Calculated properties

TlCuF3 (I4/mcm), neutral Cu monovacancy (VCu), 30-atom cell
functional: r²SCAN
remark: doubtful: the average over energy may be far from the value at the Fermi level itself, and can even change the other way
density of states within about 0.4 eV of the Fermi energy: 0.314 states/eV per atom

NiAuSn2(100) slab (Pmmn), 7.7 Å film
functional: r²SCAN
density of states within about 0.2 eV of the Fermi energy: 0.518 states/eV per atom

RaAg2SnS4(010) slab (I222), 14.5 Å film
functional: HSE06
IP: 6.0 eV

MnPtFe10 (P1)
functional: HSE12s
remark: doubtful: this method may have relaxed the cell to another structure than the given one
net magnetic moment μ: 3.1 μ_B/atom

ScAg8Zn4 (C2/m), neutral antisite Zn on the Ag sublattice (ZnAg) (14-fold site), 26-atom cell
functional: r²SCAN
mean outward NN displacement Δr around the defect: -0.019 Å
largest displacement of a host atom: 0.145 Å

Pb4SSe3(010) slab (C2/m), 6.4 Å film
functional: PET-MAD-S 1.6 (machine-learned potential)
surface formation energy: 0.5 J/m²

WCoPt2 (I4/mmm)
functional: r²SCAN
atomic volume: 14 Å³/atom

CuGePSe (R3m), Se-site Bi (BiSe), 1 in 13
functional: PBEsol
substitution energy: 1.8 eV

YRhAu2 (I-4m2)
functional: OFR2
theoretical bandgap: 0.0 eV

NbMo3Se4Te4 (P3m1), In substituting for Mo (next to 6 Se), 1 in 9
functional: MACE-MPA-0 (machine-learned potential)
remark: doubtful: it includes the strain energy of another functional's geometry
substitution energy: 2.4 eV

PdNiAuIn2 (P3m1), neutral antisite Pd on the In sublattice (PdIn) (next to 3 Au and 6 Pd), 30-atom cell, from the pure elements
functional: r²SCAN
E_f: 1.0 eV

GeSeTe (P2_1/m)
functional: rVV10
bulk modulus K: 27 GPa

Sr2Pd(001) slab (Pnma), 14.5 Å film
functional: r2SCAN+SOC
density of states within about 0.4 eV of the Fermi energy: 0.565 states/eV per atom

SrFeCr2O8 (P-3)
functional: PBEsol+DMFT
max. long-lived d moment (PM state): 4.572 Bohr magnetons
highest instantaneous on-site magnetic moment of the d electrons: 4.622 Bohr magnetons

Sr5SnSe6(010) slab (C2/m), 13.1 Å film
functional: LDA
electron affinity χ: 1.4 eV

NbNi5 (F-43m), neutral Ni-on-Nb antisite, 24-atom cell, Nb-rich
functional: MS-B86bl
remark: doubtful: it includes the strain energy of another functional's geometry
E_f: 3.4 eV

Mg2Zn2SnSiO8 (C2/m)
functional: r²SCAN
atomic volume: 11 Å³/atom

Ti2Pt2NiCuAl2 (P-4m2), Cu-site Ga (GaCu), 1 in 4
functional: AM05
density of states within about 0.4 eV of the Fermi energy: 0.604 states/eV per atom

ZrSnS4 (Pmc2_1), ultrathin sheet, 2 layers
functional: GW (G0W0@r2SCAN)
theoretical Eg (direct): 2.284 eV

Ga6Te3SeS2 (Cm)
functional: LDA
remark: doubtful: it includes the strain energy of another functional's geometry
enthalpy of formation: -0.4 eV per atom

La2Zn6Ge3(10-10) slab (P-62m), 6.6 Å film
functional: r²SCAN
mean distance to the closest neighbouring atom: 2.634 Å
film thickness (nucleus to nucleus): 5.010 Å
shortest interatomic contact: 2.495 Å

HfTi2C2(11-20) slab (R-3m), 7.9 Å film
functional: r²SCAN
surface formation energy: 2.9 J/m²

La2CoCuO6 (R-3)
functional: r²SCAN
remark: doubtful
largest local magnetic moment (spin contribution): 2.659 Bohr magnetons

HfRu2Si2 (I4/mmm)
functional: rev-vdW-DF2
density of states within about 0.4 eV of the Fermi energy: 0.397 states/eV per atom

TaNb2Mo3 (P4/mmm)
functional: LDA
theoretical bandgap: 0.0 eV

In4AlAs3Sb2(11-20) slab (R3m), 4.4 Å film
functional: HSE06
electron affinity χ: 3.4 eV

CoIr3In8 (P422)
functional: MACE-MPA-0 (machine-learned potential)
enthalpy of formation: -0.1 eV per atom

CaPdCuGa (R3m)
functional: r2SCAN+SOC
density of states within about 0.2 eV of the Fermi energy: 0.440 states/eV per atom
average Fermi velocity: 7.494 10⁵ m/s

NaMg7C12 (P1), middle pair
functional: PBEsol
theoretical energy of the lowest unoccupied state relative to the highest occupied state: 0.000 eV

Pt2NiCu3 (C2/m), (100) surface, 7.8 Å film
functional: SevenNet-l3i5 (machine-learned potential)
surface formation energy: 1.9 J/m²

SrAuP(11-20) slab (P6_3/mmc), 8.6 Å film
functional: mTASK
IP: 3.1 eV

Al4B3As7 (Imm2), B-site Si (SiB) (site 2 of 2), 1 in 6
functional: r²SCAN
lattice parameter a: 3.811 Å
b-axis lattice constant: 26.20 Å
cell length c: 5.407 Å
average distance from the dopant site to its 4 nearest neighbors: 2.400 Å
ΔV/V (per-atom volumes): 3.226 %